compound; symmetry; functional; elastic stiffness c13 [GPa]; elastic stiffness c33 [GPa]; elastic stiffness c44 [GPa]; Voigt-Reuss-Hill Poisson ratio ν_VRH; isotropic aggregate VP [km/s]; transverse elastic wave velocity in the polycrystal [km/s]
tetragonal Hf2Cd; I4/mmm; DFT-PBEsol; 79.48; 132.2; 68.65; 0.297; 3.601; 1.935